Simulation summary

tetragonal ordered ZnSe0.5S0.5 (P-4m2) / an optimally tuned hybrid with spin-orbit coupling / calculated band gap E_g 3.27 eV
hexagonal Ni8In3GaTaTe8 (P6_3/mmc) / r2SCAN+rVV10 / calculated band gap E_g 0.00 eV